crystal & space group & theory & remark & energy of mixing from BaLu2O4 and PbLu2O4 in the Cmcm structure [meV/atom] \\
\hline
Lu$_4$PbBaO$_8$ & No. 38 & r2SCAN+rVV10 & doubtful: the cell and its end members may not have kept one structure & 0.273 \\